When Ag7 Li1 (Fm-3m) is calculated with LAK (remark: doubtful: it includes the strain energy of another functional's geometry), the E_form is 0.13 eV atom⁻¹. When cesium silver antimony bromide (Cs2AgSbBr6) (P4/mmm) is calculated with PET-OMat-S (machine-learned potential), the E_form is -1.18 eV atom⁻¹. When ordered Zr1.5Ti0.5O3Se (Pm) is calculated with PBE, the E_form is -2.69 eV atom⁻¹. We ran revTPSS on Al3NPAs (P3m1) (remark: doubtful: it includes the strain energy of another functional's geometry) and found that its E_form is -0.48 eV atom⁻¹. When Hg2SSe (R-3m) is calculated with WC (remark: doubtful: it includes the strain energy of another functional's geometry), the E_form is -0.10 eV atom⁻¹. When AgAlPt2F12 (P-1) is calculated with PBEsol, the E_form is -1.82 eV atom⁻¹. We ran PBEsol on ordered TiGa0.5Al0.5 (Cmmm) and found that its E_form is -0.46 eV atom⁻¹. We ran PBEsol on Ga1 O6 Sr2 V1 (P4/mmm) and found that its E_form is -2.74 eV atom⁻¹. When a sheet of PbBi2Te4 is calculated with PET-OMAD-S (machine-learned potential), the E_form is -0.25 eV atom⁻¹. When NbTi3C4 (R-3m) is calculated with r2SCAN (remark: doubtful: it includes the strain energy of another functional's geometry), the E_form is -0.96 eV atom⁻¹. When Al3 As8 B5 (Pm) is calculated with r2SCAN, the E_form is 0.06 eV atom⁻¹. We ran PBEsol on Al1 Br1 P1 Rb1 (Cc) and found that its E_form is -0.80 eV atom⁻¹. We ran PBE+D3(BJ) on a sheet of BP and found that its E_form is 0.11 eV atom⁻¹. We ran r2SCAN+rVV10 on ordered Sn0.25Si0.25Ge0.5 (R3m) (remark: doubtful: it includes the strain energy of another functional's geometry) and found that its E_form is 0.10 eV atom⁻¹. We ran PBE on ordered GaAs0.75P0.25 (P-43m) and found that its E_form is -0.36 eV atom⁻¹. We ran PBEsol on Ba4Se3S (Pm-3m) and found that its E_form is -2.06 eV atom⁻¹. When C2 Nb1 Ti1 (R-3m) is calculated with MACE-MPA-0 (machine-learned potential), the E_form is -0.74 eV atom⁻¹. We ran PET-OMat-S (machine-learned potential) on Fe2 Ni1 (I4/mmm) and found that its E_form is -0.02 eV atom⁻¹. When boron nitride (BN) (Fmm2) is calculated with r2SCAN (remark: doubtful: it includes the strain energy of another functional's geometry), the E_form is -1.37 eV atom⁻¹. Experiment gives BN (phase not stated) a formation enthalpy of -252.4 kJ/mol (298 K). When Sc3YIn2Ga3P9 (P31m) is calculated with PBEsol, the E_form is -0.59 eV atom⁻¹. When Fe1 Ni1 Pt2 Si2 (R-3m) is calculated with LDA, the E_form is -0.26 eV atom⁻¹. We ran optB88-vdW on ordered PbS0.5Se0.5 (P4/mmm) and found that its E_form is -0.68 eV atom⁻¹. When ordered In0.5Ga0.5Te (P4/mmm) is calculated with PBEsol, the E_form is -0.24 eV atom⁻¹. When In2Ga3AlN6 (P3m1) is calculated with PET-OMAD-S (machine-learned potential), the E_form is -0.48 eV atom⁻¹.